Simulation summary

We ran RPBE+D3 on an ultrathin sheet of BiSb3Te6 (ε_biax = +2% in plane) and found that its conduction-band effective mass is 0.10 m_e.
We ran r2SCAN on Na9Sn4 (Cmcm) (under biaxial strain of +3% in the (001) plane) and found that its calculated band gap is 0.00 eV.
We ran PBEsol on an ultrathin sheet of MoS2 (uniaxial strain of +0.5% parallel to the shortest primitive vector) (remark: doubtful) and found that its direction-averaged hole mass m_h (harmonic mean) is 2.931 m_e.
When HfGe2SiO8 (C222) (at the lattice parameters of HfGe2TiO8) is calculated with PBE, the mean nearest-neighbour distance is 1.907 Å and the ⟨d_NN⟩ (Si site, 6-fold coordination) is 1.877 Å.